First-principles data

compound  space group  theory  CBM deformation potential E_def [eV]
chalcopyrite CdSiAs2  I-42d  strained cells' levels (r²SCAN, without spin-orbit coupling)  7.9